Computed values

formula, space group, theory, remark, result
trigonal ScIn2GaN4, P3m1, DFT-PBEsol, -, "lowest optical-branch frequency at the BZ center (negative for an imaginary mode) 64.65 cm-1; lattice thermal conductivity (κxx + κyy + κzz)/3 at 300 K 48.81 W/mK; κL (⊥ c, 300 K) 57.10 W/mK; κL along the c axis at 300 K 32.21 W/mK; isotropic average of the lattice thermal conductivity tensor at 300 K in the absence of isotopic disorder 49.56 W/mK"
hexagonal Ba2Ga3Si, P-6m2, optPBE-vdW, -, DOS within ~0.2 eV of EF 0.632 states/eV per atom
B19 WIr, Pmma, DFT-PBEsol, without LO-TO splitting, highest Γ-point phonon frequency 188 cm-1
monoclinic Cs2RbNbSe3Te, Cm, MACE-MPA-0 (machine-learned potential), -, transverse wave speed cT in a polycrystalline solid 1.075 km s⁻¹; Debye temperature ΘD from the average sound velocity 103.1 K
triclinic Bi2In2S5O, P1, hybrid DFT (HSE06), -, computed bandgap energy 1.95 eV
monoclinic Rb2Ag2ThO4, C2/m, HSE12, -, electron effective mass m* 0.59 m0
orthorhombic MgFeO4, Pnc2, DFT (r2SCAN), -, V/N 9.9 Å^3/atom
hexagonal KBC, P63/mmc, PET-OMAD-S (machine-learned potential), -, arithmetic mean of the Voigt and Reuss shear moduli 107.2 GPa; polycrystalline Young's modulus (Hill) 243.8 GPa; elastic constant C11 367.7 GPa; elastic constant C12 29.63 GPa; elastic constant C13 13.81 GPa; elastic constant C33 202.4 GPa